Calculated properties

- NiCu₄ intermetallic (R3̄m, No. 166), -2.4% uniaxial deformation along [0001]: PET-OMat-S (machine-learned potential) volume 11.4 Å³/atom